First-principles data

- SiH3SiH2 on I/Mo(321) at an I precoverage of 6.3 atoms/nm², 1.11 nm² cell: rev-vdW-DF2 (remark: the layer rearranges into a higher form than its reference, and a lower one may exist; an adsorbate has partly split) shortest bond from adsorbate Si to surface Mo 2.47 Å, shortest bond from adsorbate H to surface Mo 1.84 Å, longest Si-H bond length within the adsorbate 1.69 Å, Si-Si bond length within the adsorbate 2.82 Å